DFT (r2SCAN) predicts that a (010)-oriented surface of In2GaAsSb2 (space group Imm2, No. 44) (slab thickness = 6.6 Å) has a surface energy of 0.54 J/m2.
DFT (r2SCAN) predicts that a (0001)-oriented surface of D019 Fe3Ga (slab thickness = 4.1 Å) (remark: doubtful: it includes the strain energy of another functional's geometry) has a surface energy of 1.78 J/m2.
PW91 gives a (001)-oriented surface of fcc Fe (slab thickness = 5.2 Å) (remark: not the ground state; doubtful: it includes the strain energy of another functional's geometry) a surface energy of 1.95 J/m2. In the lab, Fe (γ, Fm-3m) shows a mean surface energy of 2.1 J/m² (polycrystal).
PET-OMAD-S (machine-learned potential) gives the (010) surface of GeSi2N4 (space group P21/m) (4.5 Å film) a surface energy of 2.66 J/m2.
PET-OMat-S (machine-learned potential) predicts that a (100)-oriented surface of InGaAlSb3 (space group Imm2, No. 44) (slab thickness = 6.7 Å) has a surface energy of 0.45 J/m2.
rigid-ion Morse (force field) predicts that a (001)-oriented surface of ZnSnO3 (space group C2/m, No. 12) (slab thickness = 6.0 Å) has a surface energy of 1.07 J/m2.
optB88-vdW predicts that a (100)-oriented surface of Ta2TiC3 (space group C2/m, No. 12) (slab thickness = 19.8 Å) (remark: doubtful: it includes the strain energy of another functional's geometry) has a surface energy of 1.99 J/m2.
DFT (PBE) gives a (110)-oriented surface of TaRu2Al (space group P4/mmm, No. 123) (slab thickness = 4.4 Å) (remark: doubtful: it includes the strain energy of another functional's geometry) a surface energy of 2.32 J/m2.
WC predicts that a (110)-oriented surface of cubic double perovskite Ba2YNbO6 (slab thickness = 8.9 Å) (remark: doubtful: it includes the strain energy of another functional's geometry) has a surface energy of 1.40 J/m2.
PET-OMat-S (machine-learned potential) predicts that the (010) surface of Cu2SnS3 (space group Cc) (16.9 Å film) has a surface energy of 0.40 J/m2.
PBE+D3(BJ) gives a (100)-oriented surface of MgZn3S4 (space group Pmn21, No. 31) (slab thickness = 5.7 Å) (remark: doubtful: it includes the strain energy of another functional's geometry) a surface energy of 0.77 J/m2.
DFT-LDA predicts that a (110)-oriented surface of NbP (space group I41md, No. 109) (slab thickness = 5.9 Å) (remark: doubtful: it includes the strain energy of another functional's geometry) has a surface energy of 2.63 J/m2.
DFT (PBE) predicts that the (11-20) surface of O2-LiCoO2 (space group P63mc) (7.0 Å film) (remark: doubtful: it includes the strain energy of another functional's geometry) has a surface energy of 2.06 J/m2.
DFT (PBEsol) predicts that the (10-11) surface of Rb2O (space group R-3m) (7.3 Å film) (remark: doubtful: it includes the strain energy of another functional's geometry) has a surface energy of 0.21 J/m2.
PET-MAD-S 1.6 (machine-learned potential) predicts that a (10-10)-oriented surface of hexagonal CaLi2 (slab thickness = 5.3 Å) has a surface energy of 0.53 J/m2.
DFT (PBEsol) gives a (010)-oriented surface of Sc2InY2N5 (space group Immm, No. 71) (slab thickness = 7.0 Å) a surface energy of 1.12 J/m2.
SevenNet-0+D3(BJ) (machine-learned potential) predicts that a (110)-oriented surface of ZrNF (space group F-43m, No. 216) (slab thickness = 5.5 Å) has a surface energy of 1.30 J/m2.
DFT (PBEsol) gives a (100)-oriented surface of BaCu2PAs (space group I4mm, No. 107) (slab thickness = 6.1 Å) a surface energy of 0.89 J/m2.
DFT (PBEsol) predicts that the (0001) surface of trigonal Te (space group P3121) (11.9 Å film) (remark: doubtful: it includes the strain energy of another functional's geometry) has a surface energy of 0.37 J/m2.
DFT (PBE) gives a (311)-oriented surface of fcc Rh (slab thickness = 8.0 Å) (remark: doubtful: it includes the strain energy of another functional's geometry) a surface energy of 2.61 J/m2.
DFT (PBE) gives a (010)-oriented surface of VMo3 (space group Cmmm, No. 65) (slab thickness = 4.4 Å) (remark: doubtful: it includes the strain energy of another functional's geometry) a surface energy of 2.75 J/m2.
vdW-DF-cx gives a (100)-oriented surface of PtPdSi (space group I-4m2, No. 119) (slab thickness = 12.1 Å) (remark: doubtful: it includes the strain energy of another functional's geometry) a surface energy of 1.66 J/m2.
PET-OMat-S (machine-learned potential) gives a (010)-oriented surface of Ge2STe (space group Cm, No. 8) (slab thickness = 6.0 Å) a surface energy of 0.32 J/m2.
DFT (PBE) predicts that the (11-20) surface of δ′-NbN (space group P63/mmc) (7.5 Å film) has a surface energy of 2.54 J/m2.